[rev-vdW-DF2] tetragonal Zr-Pt compound Zr5Pt3 (space group #115): mean density of states in a window of roughly ±0.2 eV centred on EF = 0.754 states/eV per atom
[hybrid DFT (HSE06)] WVC2 (space group Amm2): mean density of states in a window of roughly ±0.2 eV centred on EF = 0.560 states/eV per atom
[WC] tetragonal Mn-Co-Zn compound MnCoZn4 (space group #123): mean density of states in a window of roughly ±0.2 eV centred on EF = 0.551 states/eV per atom, spin polarization P close to the Fermi level = -17.80 %, largest single-site spin moment (m_max) = 2.515 μ_B
[hybrid DFT (HSE06)] monoclinic Pd-Pt compound PdPt5 (space group #12): mean density of states in a window of roughly ±0.2 eV centred on EF = 1.185 states/eV per atom
[WC] orthorhombic Mg-Ti-Zn-Ga compound MgTiZnGa (space group #47): mean density of states in a window of roughly ±0.2 eV centred on EF = 0.464 states/eV per atom, Fermi-surface average of vF = 4.274 10⁵ m/s
[DFT (LDA)] rhombohedral Sn3Si4C3 (space group #160), +3% (0001) biaxial strain (remark: doubtful): mean density of states in a window of roughly ±0.2 eV centred on EF = 0.154 states/eV per atom
[MS0] cubic Nb-In compound Nb3In (space group #223), under an applied pressure of 6 GPa: mean density of states in a window of roughly ±0.2 eV centred on EF = 1.378 states/eV per atom
[r²SCAN+D3(BJ)] trigonal V2MoS5Te (space group #156): mean density of states in a window of roughly ±0.2 eV centred on EF = 0.254 states/eV per atom, spin polarization P close to the Fermi level = -68.04 %, largest single-site spin moment (m_max) = 0.975 μ_B
[hybrid DFT (HSE06)] tetragonal zirconium nickel silicide (ZrNi2Si2) (space group #139), +1.5% uniaxial deformation along [001], cell otherwise fixed: mean density of states in a window of roughly ±0.2 eV centred on EF = 0.375 states/eV per atom, E_strained − E_unstrained = 2.681 meV atom⁻¹, uniaxial stress (+ tensile, − compressive) = 4.133 GPa
[PBEsol+SOC] delta-AuSn (space group P63/mmc): mean density of states in a window of roughly ±0.2 eV centred on EF = 0.336 states/eV per atom, Fermi-surface average of vF = 10.93 10⁵ m/s
[DFT-PBEsol] tetragonal lanthanum palladium manganese germanide (LaPdMnGe2) (space group #119): mean density of states in a window of roughly ±0.2 eV centred on EF = 0.510 states/eV per atom, spin polarization P close to the Fermi level = -1.41 %, isotropic shear modulus μ (Hill approximation) = 51.07 GPa, Hill Young's modulus EH = 132.2 GPa, elastic modulus C11 = 175.6 GPa, elastic modulus C12 = 59.29 GPa
[DFT (r2SCAN)] tetragonal Nb-Mo-Pd compound NbMoPd (space group #129): mean density of states in a window of roughly ±0.2 eV centred on EF = 0.629 states/eV per atom
[DFT (r2SCAN)] tetragonal hafnium titanium indium boride (HfTi2InB) (space group #123): mean density of states in a window of roughly ±0.2 eV centred on EF = 0.623 states/eV per atom, unscreened plasma energy averaged over polarisation directions = 3.231 eV, Drude ħω_p (ab-plane component) = 3.180 eV, Drude plasma energy ħω_p along the c axis = 3.332 eV, ρ0λ averaged over transport directions = 15.70 10⁻¹⁶ Ω m², basal-plane ρλ = 16.02 10⁻¹⁶ Ω m²
[SCAN+rVV10] cubic copper germanide (space group #221): mean density of states in a window of roughly ±0.2 eV centred on EF = 0.298 states/eV per atom, Fermi-surface average of vF = 10.22 10⁵ m/s
[DFT-PBEsol] FeNiP (space group P-62m), +1.8% shear strain between [11-20] and [0001]: mean density of states in a window of roughly ±0.2 eV centred on EF = 0.619 states/eV per atom, spin polarization P close to the Fermi level = -70.03 %, largest single-site spin moment (m_max) = 1.298 μ_B, E_strained − E_unstrained = 1.341 meV atom⁻¹, stress in shear = 2.255 GPa
[r²SCAN+D3(BJ)+SOC] HfVSe2Te2 (space group P2/m): mean density of states in a window of roughly ±0.2 eV centred on EF = 0.329 states/eV per atom, largest single-site spin moment (m_max) = 1.718 μ_B, maximum absolute m_orb over all atomic sites = 0.010 μ_B
[r²SCAN+SOC] rhombohedral In2Al3N3P2 (space group #160), lattice fixed to that of Ga2Al3N3P2: mean density of states in a window of roughly ±0.2 eV centred on EF = 0.091 states/eV per atom
[DFT-PBEsol] tetragonal W-Ru-Al compound W2RuAl (space group #139): mean density of states in a window of roughly ±0.2 eV centred on EF = 0.734 states/eV per atom, Fermi-surface average of vF = 4.373 10⁵ m/s, unscreened plasma energy averaged over polarisation directions = 5.658 eV, Drude ħω_p (ab-plane component) = 6.060 eV, Drude plasma energy ħω_p along the c axis = 4.752 eV, ρ0λ averaged over transport directions = 8.736 10⁻¹⁶ Ω m²
[optPBE-vdW] orthorhombic tin cadmium selenide (SnCdSe2) (space group #59), lattice fixed to that of SnZnSe2: mean density of states in a window of roughly ±0.2 eV centred on EF = 0.037 states/eV per atom
[DFT (LDA)] tetragonal Ag-Au-Al compound Ag3AuAl4 (space group #123): mean density of states in a window of roughly ±0.2 eV centred on EF = 0.273 states/eV per atom
[DFT (LDA)] C11b Cr2Al (space group #139), uniaxial strain ε = -2% along [100]: mean density of states in a window of roughly ±0.2 eV centred on EF = 0.836 states/eV per atom, Fermi-surface average of vF = 2.800 10⁵ m/s, E_strained − E_unstrained = 4.985 meV atom⁻¹, uniaxial stress (+ tensile, − compressive) = -6.809 GPa
[TASK] hexagonal Hf4GaC2Se (space group #187): mean density of states in a window of roughly ±0.2 eV centred on EF = 0.181 states/eV per atom
[revTPSS] W3TiC4 (space group Cmm2): mean density of states in a window of roughly ±0.2 eV centred on EF = 0.616 states/eV per atom
[DFT (LDA)] orthorhombic Nb-Mo-Pt-Al compound NbMoPtAl5 (space group #25): mean density of states in a window of roughly ±0.2 eV centred on EF = 0.435 states/eV per atom
[vdW-DF3-opt2] hexagonal zirconium indium nitride (Zr2InN) (space group #194), +2% (11-20) biaxial strain: mean density of states in a window of roughly ±0.2 eV centred on EF = 0.426 states/eV per atom
[hybrid DFT (HSE06)] Y2ZrP3 (space group I4/mmm): mean density of states in a window of roughly ±0.2 eV centred on EF = 0.228 states/eV per atom
[HISS] tetragonal zirconium niobium arsenide (ZrNbAs) (space group #139), -1.6% (001) biaxial strain: mean density of states in a window of roughly ±0.2 eV centred on EF = 0.467 states/eV per atom, mean in-plane stress (negative in compression) = -5.244 GPa
[HSEsol] Ag2Al (space group Cm): mean density of states in a window of roughly ±0.2 eV centred on EF = 0.216 states/eV per atom
[r²SCAN+rVV10] tetragonal Fe-Pd-Au compound Fe2Pd3Au (space group #123): mean density of states in a window of roughly ±0.2 eV centred on EF = 0.672 states/eV per atom, spin polarization P close to the Fermi level = -64.86 %, largest single-site spin moment (m_max) = 3.333 μ_B
[DFT (r2SCAN)] BaLaTe2 (space group R-3m), +2% biaxial strain in the (0001) plane, other dimensions held: mean density of states in a window of roughly ±0.2 eV centred on EF = 0.556 states/eV per atom, Fermi-surface average of vF = 4.848 10⁵ m/s, E_strained − E_unstrained = 8.608 meV atom⁻¹, mean in-plane stress (negative in compression) = 1.706 GPa
[DFT-PBEsol] C15 TaV2 (space group #227), uniaxial strain ε = -2% along [110]: mean density of states in a window of roughly ±0.2 eV centred on EF = 1.427 states/eV per atom, E_strained − E_unstrained = 1.453 meV atom⁻¹, uniaxial stress (+ tensile, − compressive) = -2.113 GPa
[DFT-PBEsol] Sc2In2S (space group R-3m), -1.5% uniaxial strain along [11-20], other dimensions held: mean density of states in a window of roughly ±0.2 eV centred on EF = 0.635 states/eV per atom, E_strained − E_unstrained = 1.685 meV atom⁻¹, uniaxial stress (+ tensile, − compressive) = -1.643 GPa